Simulation summary

With LDA, we obtain for SrTiO₃ perovskite ((110) film clamped to the lattice of SrIrO3, space group Cc, pseudocubic axes a ≤ b) (remark: not checked against measurements) a lattice parameter a of 3.859 Å, a length of lattice vector b of 3.859 Å, a c-axis lattice constant of 3.894 Å, a V per formula unit of 57.98 Å^3, an average inter-octahedral bond angle at the shared anions of 170.2 degrees and a largest departure of a unit-cell angle from 90° of 1.1 degrees.
With r2SCAN, we obtain for a Ga atom (neighbours O at 1.79, 1.89, 1.95, 2.04 and 2.18 Å; nearest metal Ga at 2.96 Å; 2.4 Å from the defect) at interstitial H (charge +1; as a hydroxyl; nearest metals Ga at 2.4 Å, Ga at 2.5 Å, Ga at 2.6 Å, Ga at 2.6 Å and In at 2.7 Å) in amorphous In-Ga-Zn oxide (In:Ga:Zn = 1:4:1) (remark: such values missed their lab check; a learned potential made the glass) a ⁷¹Ga quadrupolar coupling constant C_Q of -22.7 MHz and a η (EFG) of 0.74.
With PBEsol, we obtain for Wᵢ in 4H-SiC in P6₃mc (at the energy minimum of the migration path) (remark: a rival form or path lies close; not checked against measurements) a lowest principal elastic dipole moment at charge 0 (positive sign: defect expands the lattice) of 5.8 eV, an intermediate eigenvalue of the elastic dipole tensor in charge state 0 (positive for lattice expansion) of 27.6 eV and a largest eigenvalue of the defect force-dipole tensor at charge 0 (positive when the defect expands the lattice) of 27.6 eV.
With LAK + Landauer transport, we obtain for Ni at the Σ9 (114)[1-10] symmetric tilt boundary in body-centred cubic Mo (substituted for Mo, areal solute concentration 4.75 atoms/nm²) (remark: the same calculation in r2SCAN missed its lab check on pure metals' clean boundaries) an added area-specific resistance vs. the undoped boundary of 0.161 fΩ m², a specific resistance of 1.12 fΩ m², an average reflection probability R of 57.0 % and a ballistic Landauer conductance per unit area of 0.5099 ×10¹⁵ S/m².
With r2SCAN+rVV10, we obtain for wurtzite AlN with La on 8.33% of the cation sites (stress-free, one quasi-random Al44La4N48 cell, uniform polarization reversal through the layered hexagonal structure) a mean anion travel with respect to the cation sublattice of 1.189 Å and an average effective charge carried by an anion during switching of -2.97 e.
With ωB97X-D3(BJ), we obtain for gaseous NbFCl4⁻ (doublet, anion of: tetrachlorofluoroniobium) an interatomic distance d(Nb-F) of 1.855 Å, a minimum center–ligand bond length r(Nb–Cl) of 2.330 Å, a longest Nb(center)–Cl(ligand) distance of 2.411 Å, a narrowest Cl–Nb–Cl angle of 90 degrees, a largest Cl–Nb–Cl bond angle of 178 degrees and a minimum Cl-Nb-F angle of 89 degrees.
With PBEsol ΔSCF on r2SCAN+rVV10 geometries, we obtain for a surface Ti atom (bonded to 7 Si, and to N of the adsorbate; 0.2 Å above the adsorbate-free surface's top heavy atom) beside intact adsorbed SiMe3(NMe2) on clean (001) face of TiSi₂ in the C54 structure (adsorption density 0.64 nm⁻²) (remark: its lab check passed, but had no case like this; the thin slab distorts; the surface is metastable, as it has a lower form; a bond of the surface opens) a Ti 2p3/2 chemical shift referenced to the substrate's own Ti 2p3/2 line of 0.73 eV.
Calculations on hexafluorobutadiene adsorbed on Si(100)-(2×1), with one H on each dimer atom (coverage 0.85 per nm², reacted: split into C4F5 (on Si) and F (on Si), 1 C-F bond opened) with rev-vdW-DF2//r2SCAN+rVV10 (remark: not checked against measurements; other products may be lower) yield an adsorption energy with surface reaction, referenced to the gas-phase molecule (exothermic negative) of -2.30 eV.
With r2SCAN with a full core hole, we obtain for an O atom (neighbours Ga at 1.92 Å (which has 4 O), In at 2.11 Å (5 O), In at 2.25 Å (6 O), In at 2.45 Å (5 O)) in amorphous InGaZnO_x (In/Ga/Zn molar ratio 2/1/1) (melt-quench model no. 3, without defects, 1 eV smearing, energy calibration from the experimental ZnO peak position) (remark: such values missed their lab check; a learned potential made the glass) an onset energy of the oxygen K-edge NEXAFS spectrum at the 0.25 Mb level of 532.07 eV, a centroid energy of the O K-edge absorption spectrum between 528 and 548 eV of 538.26 eV, an E_peak (O K-edge XAS, peak 1 of 4) of 534.2 eV, an absorption peak position E_peak at the O K edge (peak 2 of 4) of 537.1 eV, an O K-edge XANES peak position (peak 3 of 4) of 539.3 eV and an O K-edge XAS peak position (4th of 4 peaks) of 541.6 eV.
Calculations on an Ru atom dissolved interstitially in amorphous Al₃O₃N (mean of per-cell minimum-energy sites) with PBEsol on r2SCAN geometries (remark: not checked against measurements; a learned potential made the glass) yield an ε(+4/+3) − E_v of 0.21 eV, an ε(+3/+2) − E_v of 0.44 eV, an ε(+2/+1) − E_v of 1.52 eV, an ε(+1/0) − E_v of 1.90 eV and an ε(0/-1) − E_v of 2.91 eV.
With LAK + Boltzmann transport with a constant mean free path, we obtain for alpha-PtBi₂ (r2SCAN-optimized geometry with lattice parameters a < b < c) (remark: the same calculation in r2SCAN missed its lab check; without dispersion, so weakly bound layers or chains may lie too far apart) a n_H(295 K) from the magnitude of the mean Hall coefficient of 0.669 ×10²² cm⁻³ and a Hall mobility per nanometre of carrier mean free path (T = 295 K) of 2.11 cm²/(V s).
Calculations on the reaction GeH2(g) + Cl* → GeH2Cl* (insertion in a surface bond) at a surface Ge atom on Cl-terminated Ge(001)-(2×1) (cell cross-section 2.56 nm² parallel to the surface) with rev-vdW-DF2//r2SCAN+rVV10 (remark: not checked against measurements; a barrierless path may exist; a lower path may exist) yield an energy barrier measured from the adsorbed state of 0.03 eV, an energy of the transition state above the separated reactants of -0.64 eV, an energy barrier of the reverse step of 1.41 eV and an effective energy barrier (largest climb from any state to any later state on the path) of 0.03 eV.
Calculations on an unsupported (100) nanosheet comprising 4 cationic layers of m-HfO₂ (P21/c) (uncovered surfaces) with one-shot HSE06 on r2SCAN+rVV10 orbitals and geometries (remark: this method missed its lab check; the k-mesh can miss a band edge) yield an IP (bulk VBM, average of both sides) of 8.68 eV.
With r2SCAN, we obtain for (0001) cleavage with Ca replacing Ru atoms at the fracture plane in hexagonal Ru in P6₃/mmc (Ca coverage 3.95 atoms nm⁻² or 1 per 4 primitive 1×1 cells, no net cell charge, cleavage through a 2.13 Å interlayer gap) (remark: not checked against measurements) a relaxed W_sep (total for the two surfaces) of 3.46 J/m^2.
Calculations on an O vacancy with added N near the interface of amorphous HfO2 on amorphous InGa3Zn2O8 (1.0 Å into the amorphous HfO2 from interface 1) with HSE06 (remark: one site in one model; this method missed its lab check) yield an isotropic N-14 hyperfine coupling constant of the atom with the largest spin density, charge state +2 of 28.9 MHz.
Calculations on an O atom (bonded to 2 In, 1 Ga and 1 Zn; 3.62 Å from the defect) at interstitial H (charge -1; as a hydroxyl; nearest metals Zn at 2.3 Å, Ga at 2.4 Å, Ga at 2.4 Å, In at 2.8 Å and In at 2.9 Å) in amorphous InGaZnO_x (In/Ga/Zn molar ratio 2/2/1) with r2SCAN (remark: such values missed their lab check; a learned potential made the glass; it may ionize in a larger cell; metals trap two of the electrons, and in HSE06 such forms are almost never as stable as charge +1) yield a ¹⁷O C_Q of 3.23 MHz and a η (EFG) of 0.68.